First-principles data

We ran hybrid DFT (HSE06) on a neutral Al vacancy (next to 6 Al and 6 Nb) in TiNbAlN (space group P-6m2) (32-atom cell, from the pure elements) (remark: doubtful: it includes the strain energy of another functional's geometry) and found that its formation energy E_f is 3.2 eV.
When a neutral Ta-on-Na antisite (4-fold site) in NaTaO3 (space group Cmcm, #63) (40-atom cell, from the pure elements) is calculated with WC (remark: doubtful: it includes the strain energy of another functional's geometry), the formation energy E_f is 4.2 eV.
We ran r2SCAN+D3(BJ)-ATM on a neutral Ta vacancy in Ta2CN (space group Cmc21, #36) (32-atom cell, from the pure elements) (remark: doubtful: it includes the strain energy of another functional's geometry) and found that its formation energy E_f is 4.2 eV.
We ran DFT (PBEsol) on a neutral Ni-on-Au antisite (12-fold site) in Ni3Au4 (space group I4/mmm, #139) (35-atom cell, Ni-rich) and found that its formation energy E_f is 0.5 eV.
We ran hybrid DFT (HSE06) on a neutral Se vacancy (site 1 of 4) in RbCrSnSe4 (space group Pm, #6) (28-atom cell, from the pure elements) (remark: doubtful: it includes the strain energy of another functional's geometry) and found that its formation energy E_f is 1.8 eV.
When a neutral Cd-on-Te antisite in MgCd7Se6Te2 (space group C2, #5) (32-atom cell, from the pure elements) is calculated with DFT (r2SCAN), the formation energy E_f is 2.9 eV.
When a neutral Ga-on-Sb antisite (site 1 of 4) in GaAl5Sb6 (space group Pmm2, #25) (48-atom cell, from the pure elements) is calculated with DFT (PBEsol) (remark: doubtful), the formation energy E_f is 1.8 eV.
When a neutral Si vacancy in LaRh6Si3Sb (space group P-6m2, #187) (33-atom cell, from the pure elements) is calculated with OFR2 (remark: doubtful: it includes the strain energy of another functional's geometry), the formation energy E_f is 3.4 eV.
We ran DFT (PBEsol) on a neutral F vacancy (site 2 of 6) in a sheet of MnAs2F12 (45-atom cell, from the pure elements) and found that its formation energy E_f is 3.5 eV.
We ran r2SCAN+rVV10 on a neutral Ni vacancy (next to 2 Pt and 6 Sn) in Pt2Ni3Sn4 (space group P3m1) (36-atom cell, from the pure elements) and found that its formation energy E_f is 0.9 eV.
We ran DFT (r2SCAN) on a neutral Mg vacancy in MgAu2O4 (space group C2/c, #15) (28-atom cell, from the pure elements) and found that its formation energy E_f is 8.6 eV.
We ran DFT (r2SCAN) on a neutral P vacancy (site 5 of 5) in Ba2P7I (space group P21/m, #11) (40-atom cell, from the pure elements) and found that its formation energy E_f is 2.2 eV.
When a neutral Se vacancy (next to 2 Ti and 1 W) in W2TiMoSe8 (space group Pmm2, #25) (24-atom cell, from the pure elements) is calculated with DFT (r2SCAN) (remark: doubtful: it includes the strain energy of another functional's geometry), the formation energy E_f is 1.9 eV.
We ran DFT (LDA) on a neutral Se-on-Ge antisite (next to 1 S, 4 Se and 1 Te) in Ge6SSe2Te3 (space group P1) (24-atom cell, from the pure elements) (remark: doubtful: it includes the strain energy of another functional's geometry) and found that its formation energy E_f is 1.3 eV.
We ran DFT (PBEsol) on the neutral Cu interstitial in In3Ga2P4As (space group Cm, #8) (30-atom cell, from the pure elements) (remark: doubtful) and found that its formation energy E_f is 1.5 eV.
We ran r2SCAN+D3(BJ) on a neutral Al vacancy (next to 1 Br) in Al2Te2ClBr (space group Cm, #8) (36-atom cell, from the pure elements) (remark: doubtful) and found that its formation energy E_f is 3.5 eV.